First-principles data

## LaGe in Pnma, on the lattice of LaSi
DFT-LDA results
density of states within about 0.2 eV of the Fermi level: 0.827 states/eV per atom